Computed values

- CuPbSeF (P4/nmm, No. 129): HSE06, on the structure from r²SCAN+rVV10, of the electrons alone, at long wavelengths index of refraction calculated with HSE06 2.877, optical birefringence from the HSE06 hybrid functional 0.561